First-principles data

| Crystal | Space group | System | Theory | Ionization potential [eV] |
|---|---|---|---|---|
| ordered In0.2Ga0.2Al0.6P | #44 | (100) surface plane, 7.8 Å film | r²SCAN | 5.71 |
| Pt1 S1 Sn1 | #29 | (100) surface plane, 15.3 Å film | r²SCAN | 4.81 |
| Cl5 Cs2 Ni1 | #107 | (100) surface plane, 7.2 Å film | HISS | 7.92 |
| arsenic triselenide | #12 | 2D sheet, 1 layer | PBEsol+D3 | 5.07 |
| F6 K1 Mn1 Rb1 | #216 | (110) surface plane, 8.8 Å film | r²SCAN | 8.06 |
| hafnium oxide | #12 | (110) surface plane, 8.9 Å film | LDA | 7.51 |
| boron monoselenide | - | 2D sheet | r2SCAN+D3(BJ)-ATM | 5.86 |
| Be1 S2 Zn1 | - | slab cut parallel to the (010) plane, about 12 Å thick ({10-10} on the underlying hexagonal axes), with Te for the outermost S | PBEsol | 4.33 |